Au_Pt in intermetallic Nb6PtAg (space group Pm-3) (substituted fraction x = 1/4) was studied in BEEF-vdW, where its density of states within about 0.4 eV of the Fermi energy equals 1.125 states/eV per atom.
N_i^× in Z-phase NbCrN (24 atoms/cell) was studied in r²SCAN, where its density of states within about 0.4 eV of the Fermi energy equals 0.415 states/eV per atom.
La_Sr in Sr2Au4Ge3Sb (space group C222) (substituted fraction x = 1/6) was studied in r²SCAN, where its density of states within about 0.4 eV of the Fermi energy equals 0.355 states/eV per atom.
Within r²SCAN, a neutral Ca-on-Ba antisite in BaCaGa (space group P4/nmm) (24-atom cell) is found to have a density of states within about 0.4 eV of the Fermi energy of 1.209 states/eV per atom.
ZrRh3Ge2 (space group P63/mmc) was studied in r²SCAN, where its density of states within about 0.4 eV of the Fermi energy equals 0.324 states/eV per atom.
TaVFe2P2 (space group Pmn21) was studied in rSCAN, where its density of states within about 0.4 eV of the Fermi energy equals 0.531 states/eV per atom.
Pb_Bi (8-fold site) in intermetallic MgLa3Bi5 (space group P6_3/mcm) (substituted fraction x = 1/20) was studied in LDA, where its density of states within about 0.4 eV of the Fermi energy equals 0.566 states/eV per atom.
Se_As^× (site 2 of 2) in Y4BiAs2Se (space group P2/m) (32 atoms/cell) was studied in r²SCAN, where its density of states within about 0.4 eV of the Fermi energy equals 0.290 states/eV per atom.
Si_i^× in ordered Sr4.5Ca0.5Si3 (space group C2/m) (32 atoms/cell) was studied in GGA-PBEsol, where its density of states within about 0.4 eV of the Fermi energy equals 0.539 states/eV per atom.
Within r²SCAN, Sb_P (next to 4 Cu and 3 Zr) in zirconium copper phosphide Zr2Cu2P3 (space group P-1) (substituted fraction x = 1/12) is found to have a density of states within about 0.4 eV of the Fermi energy of 0.349 states/eV per atom.
Ni_In in rock-salt indium arsenide (substituted fraction x = 1/16) was studied in HSE, where its density of states within about 0.4 eV of the Fermi energy equals 0.428 states/eV per atom.
Within r²SCAN+rVV10, Hf3SSeTe4 (space group P3m1) is found to have a density of states within about 0.4 eV of the Fermi energy of 0.152 states/eV per atom.